amorphous In-Ga-Zn oxide (In:Ga:Zn = 2:3:1), O atom (neighbours Ga at 1.86 Å (which has 4 O), Zn at 2.15 Å (5 O), In at 2.19 Å (5 O), In at 2.23 Å (6 O); 3.33 Å from the defect) at an O vacancy (charge 0; the missing O was bonded to 2 In and 2 Ga; nearest metals Ga at 1.7 Å, In at 1.9 Å, Ga at 2.6 Å, In at 2.7 Å and Ga at 3.6 Å), 1 eV broadening, energy scale calibrated to ZnO's measured peak by LAK with a full core hole on r2SCAN geometries (remark: such values missed their lab check; a learned potential made the glass) => X-ray absorption onset E_onset at the O K edge (0.25 Mb criterion) 531.82 eV, O K-edge absorption centroid position in the 528–548 eV window 538.55 eV, position of the 1st of 4 absorption peaks at the O K edge 533.5 eV, O K-edge XAS peak position (peak 2 of 4) 535.3 eV, photon energy at the 3rd of 4 O K-edge absorption maxima 539.2 eV, energy of the 4th of 4 peaks in the oxygen K-edge X-ray absorption spectrum 546.2 eV